Simulation summary

Q: What does RPBE give for the (112) surface plane of NiSc3C4 in Immm?
A: The N adsorption energy (RPBE) is -0.88 eV.

Q: What does r²SCAN give for YBiO2Br2 in P21/m?
A: The volume per atom is 21.6 Å³ per atom.

Task: estimate the r²SCAN result for OsIr3Al4 in I4/mmm.
Answer: mass density 13.57 g cm⁻³, E_hull (compound itself excluded from the hull) -8 meV per atom, cohesive energy per atom 6.43 eV atom⁻¹ and total DOS at the Fermi energy 0.14 per eV per atom

Task: estimate the VASP (PBEsol with hybrid band edges) result for GaAs with Be impurities at 10^18.35 cm⁻³, grown at 1000 °C under conditions corresponding to 0.25 on a scale from anion-poor (0) to anion-rich (1).
Answer: log₁₀ of the hole density in cm⁻³ 18.35, common logarithm of the compensating charge per cubic centimetre 14.52 and supersaturation of the dopant -0.845 eV

Task: estimate the HSE06 with charge correction, with the valence edge from PBE+U shifted to HSE06 result for C in 4 nm of Ga17In19N36.
Answer: trap energy measured from the top of the valence band 0.9032 eV

Q: What does r²SCAN give for Tc2NbAs in Fm-3m?
A: The magnetic moment per atom is 0.00 μB/atom.

Task: estimate the r²SCAN result for Sr2PdAs2 in Immm.
Answer: mass density 5.73 g cm⁻³, cohesive energy per atom 3.80 eV atom⁻¹ and total DOS at the Fermi energy 0.236 per eV per atom

Task: estimate the r²SCAN+rVV10 result for VO(AsO4) in P4/n.
Answer: mass density 4.17 g cm⁻³, E_hull (compound itself excluded from the hull) 8 meV per atom and cohesive energy per atom 5.07 eV atom⁻¹